As measured, S (Fddd) has a band gap of 2.5 eV. Calculations on sulphur [P3_221] with vdW-DF yield a computed energy band gap of 1.80 eV.
Calculations on Nd2CuO4 [I4/mmm] (+0.75% biaxial strain in the (001) plane) with DFT (PBEsol) yield a net spin moment of 0.80 μB/atom.
With DFT (PBEsol), we obtain for Ba2 O6 Pb1 Ti1 [P4/mmm] (pressure: 4 GPa) an atomic volume of 13.8 Å3/atom.
In experiments on LaVO3 (perovskite, Pnma) at ambient pressure, the optical gap is 1.0 eV (approximate value). Calculations on LaVO3 [Pm-3m] (at 2 GPa) with hybrid DFT (HSE06) yield a computed energy band gap of 0.00 eV.
Calculations on 4H-germanium carbide [P6_3mc] (initialized in the P63mc phase) with DFT (PBEsol) yield a relative energy vs. the R3m polymorph of 0.14 meV per atom.
Calculations on ordered Ta1.5Nb0.5O5 [Pm] with PBE+U yield a computed direct band gap of 2.538 eV.
With revPBE, we obtain for Ge1 Pd3 Pt3 Si2 [Amm2] (biaxially strained by +2.4% in the (001) plane) a mean density of states in a window of roughly ±0.2 eV centred on EF of 0.202 states/eV per atom.
Calculations on Hg1 Mg2 Se1 Te2 [I-4m2] with PET-OMat-S (machine-learned potential) yield a softest optical mode frequency at q = 0 (negative if unstable) of 30.54 cm^-1.